Task: estimate the LAK on r²SCAN geometries result for an O atom (bonded to 3 Ga; 2.95 Å from the defect) at interstitial H (charge -1; as H on metal; nearest metals In at 1.8 Å, In at 2.1 Å, Ga at 2.9 Å, In at 3.0 Å and Ga at 3.4 Å) in amorphous In-Ga-Zn oxide (In:Ga:Zn = 2:3:1) (remark: such values missed their lab check; a learned potential made the glass; usually not the lowest form at this charge).
Answer: oxygen-17 quadrupolar coupling C_Q 5.18 MHz

Q: What does HSE06 on r²SCAN geometries give for an O atom (bonded to 2 In, 1 Ga and 1 Zn at 1.96 to 2.18 Å) in non-crystalline InGaZnO4 (defect-free, quenched sample 7) (remark: such values missed their lab check; a learned potential made the glass)?
A: The oxygen-17 quadrupolar coupling C_Q is -2.43 MHz.

Task: estimate the HSE06 on r²SCAN geometries result for an O atom (bonded to 3 In; to 4 In without the defect; 3.34 Å from the defect) at interstitial H (charge -1; as a hydroxyl; nearest metals In at 2.5 Å, In at 2.7 Å, Ga at 2.8 Å, In at 2.8 Å and In at 2.9 Å) in amorphous In-Ga-Zn oxide (In:Ga:Zn = 2:2:1) (remark: such values missed their lab check; a learned potential made the glass; metals trap two of the electrons, and in HSE06 such forms are almost never as stable as charge +1).
Answer: oxygen-17 quadrupolar coupling C_Q 5.37 MHz

Task: estimate the LAK on r²SCAN geometries result for an O atom (bonded to 3 In at 2.10 to 2.20 Å) in In-Ga-Zn oxide (amorphous, 10:1:1 metal atomic ratio) (defect-free, quenched sample 4) (remark: such values missed their lab check; a learned potential made the glass).
Answer: oxygen-17 quadrupolar coupling C_Q 4.88 MHz

Task: estimate the DFT (r2SCAN) result for an O atom (bonded to 4 Zn at 1.89 to 1.96 Å) in amorphous Ga-Zn oxide (Ga:Zn = 1:5) (defect-free, quenched sample 1) (remark: such values missed their lab check; a learned potential made the glass).
Answer: oxygen-17 quadrupolar coupling C_Q -1.25 MHz and EFG asymmetry parameter η 0.29

Q: What does DFT (r2SCAN) give for an O atom (bonded to 2 In and 2 Zn; 3.02 Å from the defect) at an O vacancy holding one H (charge +1; as H on metal; the missing O was bonded to 1 In and 3 Zn; nearest metals Zn at 1.9 Å, In at 1.9 Å, Zn at 2.1 Å, Zn at 2.6 Å and Zn at 3.3 Å) in amorphous indium zinc oxide with an atomic In:Zn ratio of 1:1 (remark: such values missed their lab check; a learned potential made the glass)?
A: The oxygen-17 quadrupolar coupling C_Q is 3.59 MHz and the EFG asymmetry parameter η is 0.39.

Task: estimate the LAK on r²SCAN geometries result for an O atom (of a hydroxyl; neighbours Ga at 1.90 Å (which has 5 O), Ga at 2.00 Å (6 O); H at 0.963 Å; 0.96 Å from the defect) at interstitial H (charge -1; as a hydroxyl; nearest metals Ga at 2.4 Å, Ga at 2.4 Å, Ga at 2.5 Å, In at 2.7 Å and In at 2.9 Å) in In-Ga-Zn oxide (amorphous, 1:4:1 metal atomic ratio) (remark: such values missed their lab check; a learned potential made the glass; metals trap two of the electrons, and in HSE06 such forms are almost never as stable as charge +1; includes a lasting rearrangement of the glass; the sign means little, as η is near 1).
Answer: oxygen-17 quadrupolar coupling C_Q 7.50 MHz and EFG asymmetry parameter η 0.91

Q: What does LAK on r²SCAN geometries give for an O atom (bonded to 3 In and 1 Zn; 3.17 Å from the defect) at an O vacancy holding one H (charge -1; as H on metal; the missing O was bonded to 3 In; nearest metals In at 1.5 Å, In at 2.2 Å, Ga at 2.5 Å, In at 2.7 Å and In at 3.5 Å) in In-Ga-Zn oxide (amorphous, 3:1:2 metal atomic ratio) (remark: such values missed their lab check; a learned potential made the glass; it may ionize in a larger cell; metals trap two of the electrons, and in HSE06 such forms are almost never as stable as charge +1; includes a lasting rearrangement of the glass)?
A: The oxygen-17 quadrupolar coupling C_Q is -1.66 MHz.

Q: What does DFT (r2SCAN) give for an O atom (bonded to 1 In and 2 Zn; 3.58 Å from the defect) at interstitial H (charge +1; as a hydroxyl; nearest metals Zn at 2.5 Å, In at 2.5 Å, Ga at 2.6 Å, Zn at 2.7 Å and Zn at 3.0 Å) in In-Ga-Zn oxide (amorphous, 5:1:6 metal atomic ratio) (remark: such values missed their lab check; a learned potential made the glass; includes a lasting rearrangement of the glass)?
A: The oxygen-17 quadrupolar coupling C_Q is -5.13 MHz and the EFG asymmetry parameter η is 0.81.

Q: What does DFT (r2SCAN) give for an O atom (bonded to 2 In and 1 Ga at 1.90 to 2.22 Å) in In-Ga-Zn oxide (amorphous, 1:3:2 metal atomic ratio) (defect-free, quenched sample 2) (remark: such values missed their lab check; a learned potential made the glass)?
A: The oxygen-17 quadrupolar coupling C_Q is 5.15 MHz and the EFG asymmetry parameter η is 0.21.

Q: What does DFT (r2SCAN) give for an O atom (bonded to 3 In and 1 Ga; 3.39 Å from the defect) at an O vacancy holding two H (charge 0; as two H on metals; the missing O was bonded to 4 In; nearest metals In at 2.1 Å, In at 2.2 Å, In at 2.6 Å, In at 2.6 Å and In at 3.5 Å) in amorphous indium gallium oxide with an atomic In:Ga ratio of 2:1 (remark: such values missed their lab check; a learned potential made the glass)?
A: The oxygen-17 quadrupolar coupling C_Q is 2.88 MHz and the EFG asymmetry parameter η is 0.45.

Q: What does LAK on r²SCAN geometries give for an O atom (bonded to 2 In and 3 Zn; to 2 In and 2 Zn without the defect; 3.08 Å from the defect) at an O vacancy holding one H (charge +1; as H on metal; the missing O was bonded to 1 In and 2 Zn; nearest metals Zn at 1.8 Å, In at 2.0 Å, Zn at 2.8 Å, Zn at 2.9 Å and Zn at 3.0 Å) in In-Ga-Zn oxide (amorphous, 1:1:2 metal atomic ratio) (remark: such values missed their lab check; a learned potential made the glass)?
A: The oxygen-17 quadrupolar coupling C_Q is 2.07 MHz.